| compound | space group | case | functional | remark | result |
|---|---|---|---|---|---|
| bixbyite Sc2O3 | - | N_O defect, net spin 1 μB at charge +2 and 0 μB at charge +1 | DD-r2SCAN | - | mass-weighted displacement ΔQ between the charge states (+2/+1) 1.71 amu^½ Å; largest displacement of an atom between the charge states (+2/+1) 0.13 Å |
| zinc-blende GaSb | F-43m | Cu_Ga defect, net spin 1 μB at charge -1 and 0 μB at charge -2 | HISS | depends on the cell's size | mass-weighted displacement ΔQ between the charge states (-1/-2) 1.66 amu^½ Å; largest displacement of an atom between the charge states (-1/-2) 0.05 Å |
| monoclinic indium gallium zinc oxide (InGaZnO4) | P2/m | Zn_Ga–W_In complex, with its cations ordered, on the In site with 6 O neighbours at a mean 2.19 Å, net spin 1 μB at charge +1 and 2 μB at charge 0, in a metastable form at charge +1 | DFT (r2SCAN) | one charge would lose its carrier to a band | mass-weighted displacement ΔQ between the charge states (+1/0) 1.69 amu^½ Å; largest displacement of an atom between the charge states (+1/0) 0.11 Å |
| nitrogen substituting for oxygen near the interface of amorphous Al2O3 on amorphous In3GaZn2O8 | - | 6.9 Å into the amorphous In3GaZn2O8 from interface 1, at a site bonded to 1 Ga + 1 In + 2 Zn | hybrid DFT (HSE06) | one site in one model; a metastable level; the glass itself may hold the carrier; includes a wider rearrangement of the stack; not converged with the cell's size; this method missed its lab check; includes rebonding | mass-weighted displacement ΔQ between the charge states (+1/0) 24.6 amu^½ Å |
| diamond cubic Si | Fd-3m | Ge on Si's site next to interstitial C, net spin 0 μB at charge 0 and 1 μB at charge -1 | hybrid DFT (HSE06) | - | mass-weighted displacement ΔQ between the charge states (0/-1) 1.83 amu^½ Å; largest displacement of an atom between the charge states (0/-1) 0.31 Å |
| oxygen interstitial close to the amorphous HfO2/amorphous InGaZnO4 interface | - | 3.2 Å into the amorphous HfO2 from interface 2, bonded to 1 Hf + 1 O at charge +2, bonded to 1 Ga + 2 In + 1 Zn at charge -2 | hybrid DFT (HSE06) | one site in one model; a metastable level; the glass itself may hold the carrier; the defect moves or rebonds away from this site; not converged with the cell's size; its depth differs with its charge; this method missed its lab check; includes rebonding | mass-weighted displacement ΔQ between the charge states (-1/-2) 28.1 amu^½ Å |
| monoclinic HfO2 | P2_1/c | V_O–C_O complex, on the O site with 4 Hf neighbours at a mean 2.20 Å and the O site with 3 Hf neighbours at a mean 2.08 Å, net spin 1 μB at charge +3 and 0 μB at charge +2, in a metastable form at charge +3 | DFT (r2SCAN) | it has rearranged away from the named sites; one charge is never the lowest (negative U) | mass-weighted displacement ΔQ between the charge states (+3/+2) 3.28 amu^½ Å; largest displacement of an atom between the charge states (+3/+2) 0.17 Å |
| 4H-SiC | - | V_Si–Sc_Si complex, on the hexagonal site of Si and the quasi-cubic site of Si, net spin 3 μB at charge -2 and 2 μB at charge -3 | hybrid DFT (HSE06) | the same atoms are lower as another defect; the spin is unsure; the pair isn't bound at some charges | mass-weighted displacement ΔQ between the charge states (-2/-3) 1.64 amu^½ Å; largest displacement of an atom between the charge states (-2/-3) 0.20 Å |
| hydrogen interstitial (H_i) in the vicinity of the Si(001)–SiO2 interface (structural model 3) | - | 1.3 Å into the amorphous SiO2 from interface 1, bonded to 1 Si at charge +1, bonded to 1 Si at charge -1 | hybrid DFT (HSE06) | one site in one model; one charge is only metastable; its rebonding leaves an atom further out short of a bond; the H stays a proton, with its electrons on the stack's own atoms; this method missed its lab check; includes rebonding | mass-weighted displacement ΔQ between the charge states (0/-1) 10.4 amu^½ Å |
| β-Ga2O3 | C2/m | Li on Ga's site next to interstitial H, on the Ga site with 4 O neighbours at a mean 1.84 Å, net spin 1 μB at charge +2 and 2 μB at charge +1 | hybrid DFT (HSE06) | the same atoms are lower as another defect | mass-weighted displacement ΔQ between the charge states (+2/+1) 3.95 amu^½ Å; largest displacement of an atom between the charge states (+2/+1) 0.58 Å |
| HfZrO4 | Pc | Al on Zr's site next to interstitial H, net spin 0 μB at charge 0 and 1 μB at charge -1 | HISS | one charge is never the lowest (negative U) | mass-weighted displacement ΔQ between the charge states (0/-1) 2.01 amu^½ Å; largest displacement of an atom between the charge states (0/-1) 0.17 Å |
| beta-Si3N4 | - | O_i–O_i complex, net spin 1 μB at charge -1 and 0 μB at charge -2 | DFT (r2SCAN) | - | mass-weighted displacement ΔQ between the charge states (-1/-2) 3.08 amu^½ Å; largest displacement of an atom between the charge states (-1/-2) 0.47 Å |
| oxygen interstitial close to the amorphous HfO2/amorphous In2O3 interface | - | 1.7 Å into the amorphous HfO2 from interface 2, bonded to 2 In + 1 O at charge +2, bonded to 2 Hf + 1 In at charge -2 | hybrid DFT (HSE06) | one site in one model; one charge is only metastable; the defect moves or rebonds away from this site; not converged with the cell's size; this method missed its lab check; includes rebonding | mass-weighted displacement ΔQ between the charge states (0/-1) 33.1 amu^½ Å |
| near-interface P_In in an Al2O3/InP(001) stack with an In-terminated InP surface | - | 0.4 Å into the InP from interface 1, the upper cation-terminated (001) face of InP against Al2O3, at a site bonded to 3 O + 2 P | hybrid DFT (HSE06) | one site in one model; one charge is only metastable; a charge may be bound only by the small cell; this method missed its lab check; includes rebonding | mass-weighted displacement ΔQ between the charge states (0/-2) 18.8 amu^½ Å |
| α-GaN | - | Zn_Ga–Al_Ga complex, net spin 1 μB at charge 0 and 0 μB at charge -1 | DFT (r2SCAN) | depends on the cell's size | mass-weighted displacement ΔQ between the charge states (0/-1) 0.42 amu^½ Å; largest displacement of an atom between the charge states (0/-1) 0.02 Å |
| interstitial H near the interface of HfO2 on Ge(001) | - | 2.3 Å into the Ge from interface 2, the lower (001) face of Ge against HfO2, bonded to 2 Ge at charge +1, bonded to 1 Ge at charge -1 | hybrid DFT (HSE06) | one site in one model; one charge is only metastable; its depth differs with its charge; this method missed its lab check; includes rebonding | mass-weighted displacement ΔQ between the charge states (0/-1) 20.8 amu^½ Å |